DFT (r2SCAN) predicts that Zr₂LaNaO₆ (space group No. 51) (+1.2% (010) biaxial strain) has a maximum distance from O to its first-shell neighbors of 2.376 angstrom and an out-of-plane strain normal to (010) of -0.767 %.
rVV10 gives TiPI (space group No. 156) (at a pressure of 1 GPa) a theoretical min. direct gap of 0.814 eV.
DFT (r2SCAN) gives spinel Cr₂CdS₄ (FM state) a ΔH_f of -1.0 eV atom⁻¹.
DFT (r2SCAN) predicts that TiSSe (space group No. 156) (at the lattice parameters of HfSSe) has a theoretical energy gap of 0.4 eV.
DFT-PBEsol predicts that ordered Hf₀.₅Zr₀.₅O₂ (space group No. 65) (ε_[100] = +3%, uniaxial) has an atomic volume of 13 Å3/atom.
PET-OMat-S (machine-learned potential) predicts that O3-NiLiO₂ (-1.5% (0001) biaxial strain) has an atomic volume of 8 Å3/atom.
DFT-PBEsol predicts that SnBaO₃ (space group No. 74) ([001] axis strained by +1.6%, remaining dimensions unchanged) has an average nearest-neighbor distance ⟨d_NN⟩ of 2.227 angstrom, a min. Sn–1NN distance of 2.068 angstrom and a maximum distance from Sn to its first-shell neighbors of 2.085 angstrom.
hybrid DFT (HSE06) gives CdPbSSe (space group R3m) (on the lattice of CdHgSSe) a theoretical energy gap of 1.3 eV.
GW (G0W0@PBE) predicts that T2-MgAl2C2 (space group P-3m1) has a theoretical energy gap of 2.3 eV.
PET-MAD-S 1.6 (machine-learned potential) predicts that LuSr2VO6 (space group P4/mmm) has a lowest Γ-point phonon frequency excluding acoustic modes (imaginary reported as negative) of -427.5 1/cm.
DFT-PBE predicts that GaFe₂ (space group No. 65) (at the lattice parameters of Fe₂Sn) has a net spin moment of 0.0 Bohr magnetons per atom.
DFT (r2SCAN) predicts that TaAlO₄ (space group No. 15) (at a pressure of 3 GPa) has a theoretical energy gap of 3.8 eV.